DFT results

[r²SCAN] B at the Σ3 symmetric tilt boundary with (111) boundary plane and [1-10] tilt axis in fcc Cu, substituting for Cu 2.1 Å from the boundary plane, one solute atom per 0.66 nm² (remark: this method missed its lab check): E_seg relative to an interstitial site in bulk Cu (negative if bound) = 0.16 eV